Computed values

PET-MAD-S 1.6 (machine-learned potential) run on Mg2HgZn2Te5 in No. 44, (100) facet, 4.4 Å film finished: surface energy = 0.27 J/m2
DFT (PBEsol) run on AuAlS2 in No. 13, neutral antisite Al on the Au sublattice (Al_Au), 32-atom cell, from the pure elements finished: defect formation energy = 0.34 eV
hybrid DFT (HSE06) run on NbVC in No. 12 finished: calculated band gap = 0.00 eV
hybrid DFT (HSE06) run on KNa2VO4 in No. 121, (100) facet, 5.7 Å film finished: calculated band gap = 4.93 eV
DFT (PBEsol) run on IrRhZnAl in No. 216, (110) facet, 10.5 Å film finished: work function = 4.90 eV
DFT (r2SCAN) run on TlAt in No. 225, (001) facet, 10.5 Å film finished: electron affinity = 3.04 eV
r²SCAN+D3(BJ) run on Sb2AsS2 in C2/m, Al substituting for S (3-fold site), 5% Al finished: density of states within about 0.4 eV of the Fermi level = 0.123 states/eV per atom
DFT (r2SCAN) run on RbAuCl4 in C2/c, neutral O interstitial, 36-atom cell finished: largest shift of a host atom = 0.938 Å
GW (G0W0 from PBEsol) run on BaAgBiTe3 in P21/m finished: calculated widest gap near the Fermi level = 1.263 eV, calculated gap between filled and empty levels = 1.263 eV
DFT (r2SCAN) run on ThCr2Si2-type BaRu2As2 in I4/mmm, (101) surface, 3.9 Å film finished: ionization energy = 4.31 eV
DFT (PBEsol) run on CsKSeF6 in No. 149, neutral K self-interstitial (K_i), 27-atom cell finished: net spin moment of the cell = 1 μB, largest spin moment on one atom = 0.168 μB
vdW-DF-C09 run on Mg2Co3CuO8 in R3m finished: largest spin moment on one atom = 0.397 μB
PBEsol+D3(BJ) run on LaSO in No. 64 (remark: doubtful: it includes the strain energy of another functional's geometry) finished: energy of formation = -2.85 eV/atom
hybrid DFT (HSE06) run on Na2LiPSe4 in No. 82, (100) facet, 14.2 Å film finished: ionization energy = 6.22 eV
DFT (r2SCAN) run on Mg3Sn2ZnO6 in No. 6, Pb-for-Sn substitution (Pb_Sn) (site 1 of 2), 1 in 4 (remark: doubtful: it includes the strain energy of another functional's geometry) finished: substitution energy = -0.07 eV
DFT (r2SCAN) run on Zr3Ti2Ir3 in P63/mcm finished: lattice constant a = 7.893 Å, lattice constant c = 5.284 Å